At the DFT-PBEsol level, random substitution of tungsten by titanium in hexagonal WC (space group P6̄m2) (11.8 per 100 lattice sites, or 24% of the W sites) shows a typical distance from Ti to the nearest Ti of 2.84 Å, a typical distance from Ti to the nearest W of 2.80 Å, a typical distance from Ti to the nearest C of 2.18 Å, a typical distance from W to the nearest W of 2.81 Å, a typical distance from W to the nearest C of 2.16 Å and a typical distance from C to the nearest C of 2.78 Å.